First-principles data

Task: estimate the DFT (r2SCAN) result for FeN (P63mc).
Answer: modulus of elasticity in shear 58 GPa and Young's modulus 156 GPa

Q: What does r²SCAN+rVV10 give for TlSn2Sb (Pmmn)?
A: The modulus of elasticity in shear is 18 GPa and the Young's modulus is 47 GPa.